[rev-vdW-DF2] reaction Ni(iPr-amd)2* → Ni(CH3CH(CH3)NC(CH3)NC(CH3)CH3)(iPr-amd)* + H* on Al/Ni-terminated NiAl(110), iPr-amd: N,N'-diisopropylacetamidinate: C-H distance in the transition state (breaking bond) = 1.84 Å, magnitude of the transition state's imaginary frequency (rigid slab) = 407 cm-1, net Bader charge on the adsorbate in the transition state = -1.29 e, zero-point correction to the forward barrier = -0.23 eV
[ωB97M-V//PBE0-D3(BJ)] gas-phase reaction SiH3OCH(CH2N(CH3)2)(CH3) → CH3N(CH3)CH2C(CH3)O + SiH4 (remark: not checked against measurements): reaction enthalpy at 298 K = 147.0 kJ/mol
[transition-state theory on HSE06-D3(BJ)//r2SCAN+rVV10] methylated amorphous SiO2 (a model of SiOCH), with 2.8 Si-CH3 and 1.4 OH per nm², carrying the product of O-H* + Ru(dmbd)(CO)3 → O-Ru(CO)3(dmbd·H)*, reaction Ru(CO)3(dmbd·H)* + H2 → RuH(CO)3(dmbd·H)* + H* (with that H on an atom that held the fragment), 1.45 nm² cell, gas at 10 Pa (remark: not checked against measurements; one patch of a glass that a learned potential made; the product can fall back, so it assumes a further step that takes 1 s; the slab may have a lower form; with estimated vibrations): log10 of the net rate per site in s⁻¹, ignoring competing reactions (150 °C) = -13.9, log10 of the net rate per site in s⁻¹, ignoring competing reactions (250 °C) = -13.2, log10 of the net rate per site in s⁻¹, ignoring competing reactions (350 °C) = -12.7, log10 of the net rate per site in s⁻¹, ignoring competing reactions (450 °C) = -12.4
[DFT-HSE06] bixbyite In2O3 (space group No. 206), As interstitial: distance from the As atom to its nearest neighbour, O (charge +5) = 1.83 Å, distance from the As atom to its nearest neighbour, O (charge +3) = 1.79 Å
[ωB97M(2) with measured sublimation enthalpies and rev-vdW-DF2's formation energy of the solid] net ALD reaction NbI5(g) + 13/4 SiH3N(CH3)2(g) → NbSi2(s) + 13/2 H2(g) + 13/4 CH3NCH2(g) + 5/4 SiI4(g) (remark: the same calculation in ωB97M-V missed its lab check): reaction enthalpy at 298 K = 1.98 eV
[scalar-relativistic r2SCAN] neutral Y atom interacting with a neutral Tl atom in vacuum, lowest electronic state found, spin-unrestricted: net number of unpaired spins (1.4 Å apart) = 2, net number of unpaired spins (1.5 Å apart) = 2, net number of unpaired spins (1.6 Å apart) = 2, net number of unpaired spins (1.8 Å apart) = 2, net number of unpaired spins (2 Å apart) = 2
[transition-state theory on optB88-vdW//r2SCAN+rVV10] Ru (0001), bare, reaction [C5H6O2]H* + Ru(dmpd)2 → [C5H6O2]Ru(dmpd)* + Hdmpd (Ru(dmpd)2 = bis(2,4-dimethylpentadienyl)ruthenium) at a full inhibitor layer of acetylacetone (enol) (bound by Hacac → C5H7O2* + ½ H2; 2.5 per nm²), 1.57 nm² cell, gas at 10 Pa (remark: not checked against measurements; with estimated vibrations): log10 of the net rate per site in s⁻¹, ignoring competing reactions (150 °C) = -10.7, log10 of the net rate per site in s⁻¹, ignoring competing reactions (250 °C) = -9.2, log10 of the net rate per site in s⁻¹, ignoring competing reactions (350 °C) = -8.1
[HSE06-D3(BJ)//r2SCAN+rVV10] (10-14) facet of CoCl2, reaction Co(py)* + 2 Cl* → Co vacancy + CoCl2(py)(g) (py = pyridine) at a top Co atom (originally bonded to 5 Cl), 1.49 nm² cell (remark: not checked against measurements): desorption energy of the etch product = 2.87 eV
[PBE0-D3(BJ)/SMD//B3LYP-D4] the aqueous oxidation of the Ge-H bond of GeH(GeH3)2-H (a cluster model of germanium) by H2O2, 1 further explicit water, etchant at 1 mol/L, one-step oxidation (remark: this method missed its lab check; the change with temperature is unreliable; B3LYP-D4 and ωB97M-V disagree, so the saddle may be misplaced; ωB97M-V's barriers for Ge and SiGe are far above those from measured etch rates): log10 of the Eyring rate per bond in s⁻¹ (80 °C, 1 mol/L of etchant) = -6.9
[ωB97X-D3(BJ)] gaseous Ti(MeCp)I3⁻, doublet, anion of: triiodo(methylcyclopentadienyl)titanium: smallest I-Ti-MeCp angle = 113 degrees, largest I-Ti-MeCp angle = 120 degrees
[HSE06 on r2SCAN geometries] amorphous indium gallium zinc oxide with an atomic ratio of In:Ga:Zn = 2:1:1, O atom (bonded to 2 In and 1 Ga at 1.87 to 2.19 Å), defect-free, quenched sample 2 (remark: such values missed their lab check; a learned potential made the glass): quadrupole coupling C_Q of ¹⁷O = 5.73 MHz
[harmonic transition-state theory on optB88-vdW//rev-vdW-DF2] the reaction SiH2SiH2* → 2 SiH2* on Si-terminated PtSi(011) (axes b < a < c) (remark: the same calculation in rev-vdW-DF2 missed its lab check on barriers): log10 of the forward rate constant in s⁻¹ (200 °C) = 0.2, log10 of the forward rate constant in s⁻¹ (300 °C) = 2.3, log10 of the forward rate constant in s⁻¹ (400 °C) = 3.8, log10 of the backward rate constant in s⁻¹ (300 °C, per site at unit coverages) = 7.2
[CCSD(T)//ωB97X-D3(BJ)] Ru(CO)2 + H⁺ + 2e⁻ channel in the electron ionization of gas-phase RuH(CO)2 (remark: not checked against measurements): thermochemical threshold energy at 0 K = 16.15 eV
[LDA on r2SCAN+rVV10 geometries] shorted metal-ferroelectric-metal structure of Pca2_1 Hf0.5Zr0.5O2(001) with W(110) as top and bottom electrodes, 8 cation planes thick, ordered alloy, bcc W strained to fit the film, abrupt single-domain model, polarization counted from cubic fluorite, with Ta in place of all the outermost cations and 1/2 O added for each outermost cation at its top interface, polarized toward the top interface (remark: not checked against measurements): out-of-plane electric field in the film (negative if it opposes the polarization) = -1.6 MV/cm
[r2SCAN+rVV10] organosilicate glass (SiCOH) with 25% of its bridges as Si-CH2-Si (Si32C16O48H32 model), one He atom, at one cell's lowest site, centred 2.93 Å from the nearest atom of the undisturbed glass, closest contact He to H 2.93 Å (remark: not checked against measurements; the glass is a bond-switching model): solution energy (from the free gas, negative if bound) = -0.04 eV, zero-point correction to the solution energy = 0.01 eV
[PBEsol ΔSCF on r2SCAN+rVV10 geometries] H-covered Si(100)-p(2×1) with all dimers doubly occupied (one H per dimer Si), C atom (in C3H7Cl2Si; bonded to 3 H and C) of the adsorbed product of the step Si-H* + Si(nPr)Cl3 → Si-Si(nPr)Cl2* + HCl, coverage 0.85 per nm² (remark: its lab check passed, but had no case like this; the product may have lower forms): core-level C 1s binding energy (from the vacuum level of the adsorbate-free surface, calibrated to one measured line) = 289.33 eV